Simulation summary

Within MACE-MPA-0 (machine-learned potential), HfZr2S3 (space group R32) is found to have a ΔHf of -1.5 eV per atom.